Calculated properties

Q: What does DFT (r2SCAN) give for monoclinic ScNi₂Zn₂ (C2/m)?
A: The electrons per atom (filled shells, Sc 3d) is 2.2, the band centre from the Fermi level (filled shells, Sc 3d) is -2.40 eV, the electrons per atom (filled shells, Ni 3d) is 9.0, the band centre from the Fermi level (filled shells, Ni 3d) is -1.86 eV, the electrons per atom (filled shells, Zn 3d) is 9.9 and the band centre from the Fermi level (filled shells, Zn 3d) is -7.44 eV.

Q: What does DFT (r2SCAN) give for tetragonal HfNi₂Ga₅ (I4/mmm)?
A: The field gradient Vzz (Hf) is -1.28 ×10²¹ V/m², the field gradient's asymmetry (Hf) is 0.00, the quadrupole coupling size (Hf) is 104 MHz and the highest NQR line (Hf) is 22.3 MHz.

Q: What does DFT (r2SCAN) give for tetragonal SrMgZrPt₂ (I4̄m2)?
A: The permittivity at 633 nm (ε1) is 0.23 and the permittivity at 633 nm (ε2) is 15.

Task: estimate the DFT (r2SCAN) result for monoclinic Ti₈CO₃ (C2/m).
Answer: elastic constant (C44) 151 GPa, elastic constant (C55) 95.3 GPa, elastic constant (C66) 94.5 GPa, elastic constant (C15) -3.5 GPa, elastic constant (C25) -42.7 GPa and elastic constant (C35) 36.9 GPa

Task: estimate the DFT (r2SCAN) result for monoclinic Y₃Zn₄Al₂ (C2/m).
Answer: resistivity times mean free path along worst axis 18.6 ×10⁻¹⁶ Ω m²

Task: estimate the DFT (r2SCAN) result for orthorhombic Cr₂Ni₃B₆ (Amm2).
Answer: bulk modulus 250 GPa

Q: What does DFT (r2SCAN) give for monoclinic CuSbS₂ (C2/c)?
A: The elastic constant (C46) is 0.4 GPa.

Task: estimate the DFT (r2SCAN) result for tetragonal ScPt₂In₇ (I4/mmm).
Answer: states at the Fermi level per eV per atom of its element (Sc 3d) 0.91, states at the Fermi level per eV per atom of its element (Pt 5d) 0.17, states at the Fermi level per eV per atom of its element (In 5s) 0.052 and states at the Fermi level per eV per atom of its element (In 5p) 0.28

Task: estimate the DFT (r2SCAN) result for rhombohedral La₈Co₃ (R3̄).
Answer: resistivity times mean free path along worst axis 36.2 ×10⁻¹⁶ Ω m² and spin polarisation of current -8 %

Q: What does DFT (r2SCAN) give for tetragonal SrY₄Zn₅ (P4/mmm)?
A: The states at the Fermi level is 0.83 per eV per atom.

Task: estimate the DFT (r2SCAN) result for hexagonal Ra₆EuCl₂F₁₂ (P6̄).
Answer: energy above hull 16 meV/atom, cohesive energy 5.06 eV/atom, density 6.94 g/cm³ and formation energy with spin-orbit coupling -3.907 eV/atom

Task: estimate the r²SCAN+U+rVV10 result for rhombohedral NaV₃Br₈ (R3̄m).
Answer: mean Bader charge (Na) 0.85 e, mean Bader charge (V) 1.45 e and mean Bader charge (Br) -0.65 e

Q: What does DFT (r2SCAN) give for orthorhombic YScNi₂Si₄ (Amm2)?
A: The volume is 15 Å³/atom.

Task: estimate the DFT (r2SCAN) result for SrIr3Ge7 (R-3c).
Answer: mean interband ε2 from 800 to 2500 nm 20

Task: estimate the r²SCAN+U result for CsNiNbO2F4 (C2).
Answer: formation energy -2.9 eV/atom

Task: estimate the r²SCAN+rVV10 result for monoclinic PbGa₂Br₂Cl₂ (C2/m).
Answer: field gradient Vzz (Pb) 5.62 ×10²¹ V/m², field gradient's asymmetry (Pb) 0.28, field gradient Vzz (Ga) 1.73 ×10²¹ V/m², field gradient's asymmetry (Ga) 0.98, quadrupole coupling size (Ga) 7.14 MHz and highest NQR line (Ga) 4.10 MHz